Calculated properties

We ran r2SCAN+rVV10 on a ferroelectric o-phase (Pca21) HfO$_{2}$ (111) layer between two grounded Ru (0001) contacts (6 cation planes thick, hcp Ru strained to fit the film, abrupt single-domain model, polarization counted from cubic fluorite, with 1/2 O removed and 1/2 F added for each outermost cation at its top interface, polarized toward the top interface) (remark: not checked against measurements) and found that its zero-field out-of-plane polarisation of the structure at the film centre, referenced to the cubic fluorite phase is 33.4 μC cm⁻², its electric displacement field at the center of the film is 33.8 μC cm⁻², its out-of-plane strain at the film center relative to bulk with the same in-plane lattice parameters is 0.0 % and its bulk value of the average out-of-plane cation–anion polar shift is 0.17 Å. We ran r2SCAN+rVV10 on a shorted capacitor of wurtzite Al0.67Sc0.33N (0001) between Mo(110) electrodes (8 cation planes thick, ordered alloy with zigzag chains of the rarer cation, bcc Mo strained to fit the film, abrupt single-domain model, with Sc in place of all the outermost cations at its top interface, polarized toward the top interface) (remark: not checked against measurements) and found that its out-of-plane zero-field polarization of the structure at the film center, relative to the layered hexagonal phase is 112.2 μC cm⁻², its electric displacement field at the center of the film is 115.9 μC cm⁻², its out-of-plane strain at the film center relative to bulk with the same in-plane lattice parameters is 0.8 % and its bulk value of the average out-of-plane cation–anion polar shift is 0.50 Å. When monoclinic P21/c HfO$_{2}$ (001) sandwiched between O-terminated RuO$_{2}$(100) electrodes under short-circuit conditions (8 cation planes thick, clamped to the polar phase's lattice, twofold axis a along the polar phase's long axis, rutile RuO2 strained to fit the film, single domain) is calculated with r2SCAN+rVV10 (remark: not checked against measurements; an electrode reconstructed; an interface reacted), the zero-field out-of-plane polarisation of the structure at the film centre, referenced to the cubic fluorite phase is 0.0 μC cm⁻², the electric displacement field at the center of the film is 0.0 μC cm⁻² and the out-of-plane strain at the film center relative to bulk with the same in-plane lattice parameters is 0.3 %. We ran r2SCAN+rVV10 on a shorted MIM structure with ZrN(001) plates and a (001)-oriented Pca2_1 Hf$_{0.5}$Zr$_{0.5}$O$_{2}$ insulator (NaCl-type ZrN strained onto a cation-ordered film of 8 cation planes, sharp-interface monodomain model, polarization relative to the cubic CaF₂-type structure) (remark: not checked against measurements) and found that its zero-field out-of-plane polarisation of the structure at the film centre, referenced to the cubic fluorite phase is 53.9 μC cm⁻², its electric displacement field at the center of the film is 53.9 μC cm⁻², its out-of-plane strain at the film center relative to bulk with the same in-plane lattice parameters is 0.1 % and its bulk value of the average out-of-plane cation–anion polar shift is 0.29 Å.